We ran optB88-vdW on CH3F adsorbed on the clean C54 TiSi2(001) surface (non-dissociative adsorption, θ = 0.64 nm⁻²) (remark: the thin slab distorts; the surface is metastable, as it has a lower form) and found that its shortest bond from adsorbate F to surface Ti is 2.22 Å.
When atomic F adsorbed on TiN(111), with a full layer of F in the places of the next N (coverage 1.08 per nm²) is calculated with r²SCAN+rVV10 (remark: an idealized termination; a bond of the surface opens), the shortest bond from adsorbate F to surface Ti is 2.01 Å.
When a single F atom on clean rutile-phase TiO2(110) (coverage of 0.87 nm⁻²) is calculated with r²SCAN+rVV10 (remark: a self-trapped state could be lower; the gap nearly closes, so it's sensitive to the cell and method), the shortest bond from adsorbate F to surface Ti is 1.75 Å.